Calculated properties

With r2SCAN on r2SCAN+rVV10 geometries, we obtain for a Si atom (in SiH; bonded to H, and to 3 O of the surface) of the adsorbed product of the step O-H* + (O)2SiHCl* → (O)3SiH* + HCl (earlier: SiHCl3 binds at O-H and loses Cl as HCl, then the grafted group loses Cl as HCl to another O-H) on OH-terminated amorphous SiO₂ (4.1 OH nm⁻²) (surface concentration Γ = 0.69 nm⁻²) (remark: one small patch, and a learned potential made the glass; the surface is metastable, as it has a lower form; the product may have lower forms) a Bader charge of Si (ground state) of 3.08 e, a Bader charge of Si (with the core hole, counting its charge) of 2.97 e and an adsorbate's gain of Bader electrons with the core hole (which overstates the charge transfer) of 0.60.

With r2SCAN on r2SCAN+rVV10 geometries, we obtain for a Si atom (in Cl5Si2; bonded to 3 Cl and Si) of reacted Si2Cl6 (split into Cl5Si2 (on O and Zn) and Cl (on Ga)) on bare amorphous InGaZnO4 (coverage 0.86 per nm²) (remark: one small patch, and a learned potential made the glass; other products may be lower) a Bader charge of Si (ground state) of 1.87 e, a Bader charge of Si (with the core hole, counting its charge) of 1.34 e and an adsorbate's gain of Bader electrons with the core hole (which overstates the charge transfer) of 0.16.

Calculations on a surface Si atom (bonded to 4 N; 3.2 Å below the surface's top heavy atom; one of 9 alike) of β-Si3N4(0001) with 6.0 Cl and 6.0 NH per nm² with r2SCAN on r2SCAN+rVV10 geometries yield a Bader charge of Si (ground state) of 3.10 e and a Bader charge of Si (with the core hole, counting its charge) of 3.10 e.

Calculations on a surface Si atom (bonded to 6 Ni and Si; 1.7 Å below the surface's top heavy atom; one of 8 alike) of clean (010)-oriented NiSi surface (Pnma convention, b shorter than a and c) with r2SCAN on r2SCAN+rVV10 geometries (remark: the thin slab distorts; the surface is metastable, as it has a lower form) yield a Bader charge of Si (ground state) of 0.82 e, a Bader charge of Si (with the core hole, counting its charge) of -0.22 e and a range of the initial-state Si 2p3/2 shifts over the like atoms (highest less lowest) of 0.10 eV.

Calculations on Si_Hf-Nᵢ in m-hafnium oxide (charge +3, atom: Si with 4 O at 1.70 to 1.78 Å and 1 N at 1.87 Å, part of the defect) with r2SCAN yield a Bader charge of Si (ground state) of 3.16 e.

With r2SCAN on r2SCAN+rVV10 geometries, we obtain for a Si atom (bonded to 4 H, and to N of the surface) of intact adsorbed SiH4 on bare cubic TaN(100), distorted (coverage 0.65 per nm²) (remark: the thin slab distorts; the surface is metastable, as it has a lower form; at best metastable, as a reacted form is lower) a Bader charge of Si (ground state) of 2.67 e, a Bader charge of Si (with the core hole, counting its charge) of 1.73 e and an adsorbate's gain of Bader electrons with the core hole (which overstates the charge transfer) of 0.86.

With r2SCAN on r2SCAN+rVV10 geometries, we obtain for a surface Si atom (bonded to Cl and 3 Si; 3.2 Å below the adsorbate-free surface's top heavy atom) beside intact adsorbed RuO4 on Si(100)-(2×1), with one Cl on each dimer atom (coverage 0.85 per nm²) (remark: at best metastable, as a reacted form is lower; a bond of the surface opens) a Bader charge of Si (ground state) of 0.43 e and a Bader charge of Si (with the core hole, counting its charge) of -0.64 e.

Calculations on a Si atom (in C6H18N3Si; bonded to 3 N, and to 2 Rh of the surface) of reacted SiH(NMe2)3 (split into C6H18N3Si (on Rh) and H (on Rh)) on bare Rh(111) (coverage 1.01 per nm²) with r2SCAN on r2SCAN+rVV10 geometries (remark: other products may be lower) yield a Bader charge of Si (ground state) of 2.51 e, a Bader charge of Si (with the core hole, counting its charge) of 1.94 e and an adsorbate's gain of Bader electrons with the core hole (which overstates the charge transfer) of 1.19.

With r2SCAN on r2SCAN+rVV10 geometries, we obtain for a Si atom (in C4H12NSi; bonded to 2 H and N, and to O of the surface) of the adsorbed product of the step O-H* + SiH2(NHtBu)2 → O-SiH2(NHtBu)* + tBuNH2 on hydroxylated alpha-phase Al₂O₃ (0001) with 15.3 × 10¹⁴ bridging OH groups per cm² (surface concentration Γ = 0.73 nm⁻²) (remark: the product may have lower forms) a Bader charge of Si (ground state) of 2.92 e, a Bader charge of Si (with the core hole, counting its charge) of 2.57 e and an adsorbate's gain of Bader electrons with the core hole (which overstates the charge transfer) of 0.28.

Calculations on a surface Si atom (bonded to Si and 2 Ge, and to O of the adsorbate; level with the adsorbate-free surface's top heavy atom) beside reacted MeCHO (turned into C2H5O (with H from the slab, on Si)) on (100)-oriented Si₀.₅Ge₀.₅ in the 2×1 dimer reconstruction with one chemisorbed H at every dimer atom (surface concentration Γ = 0.82 nm⁻²) with r2SCAN on r2SCAN+rVV10 geometries (remark: one random arrangement of the alloy; other products may be lower) yield a Bader charge of Si (ground state) of 1.11 e and a Bader charge of Si (with the core hole, counting its charge) of 0.22 e.

With r2SCAN, we obtain for Cl on C's site next to interstitial F in 4H-SiC (space group P63mc) (4H polytype, charge 0, on the C site with 4 Si at 1.88 to 1.90 Å) a Bader charge of Si (mean over 2 atoms 3.1 Å from the defect's centre) of 2.74 e, a Bader charge of C (one atom 3.1 Å from the defect's centre) of -2.70 e, a Bader charge of C (one atom 3.2 Å from the defect's centre) of -2.73 e, a Bader charge of C (one atom 3.6 Å from the defect's centre) of -2.71 e, a Bader charge of C (mean over 2 atoms 3.7 Å from the defect's centre) of -2.74 e and a Bader charge of C (one atom 3.9 Å from the defect's centre) of -2.75 e.

With r2SCAN on r2SCAN+rVV10 geometries, we obtain for a surface Si atom (bonded to Si and 4 Ti, and to Ta of the adsorbate; level with the adsorbate-free surface's top heavy atom; one of 2 alike) beside reacted Ta(NtBu)(NEt2)3 (split into C12H29N3Ta (on Si and Ti) and C4H10N (on Si and Ti)) on bare C54-phase TiSi₂(001) (surface concentration Γ = 0.64 nm⁻²) (remark: the thin slab distorts; the surface is metastable, as it has a lower form; other products may be lower) a Bader charge of Si (ground state) of -0.82 e, a Bader charge of Si (with the core hole, counting its charge) of -1.25 e and a range of the initial-state Si 2p3/2 shifts over the like atoms (highest less lowest) of 0.31 eV.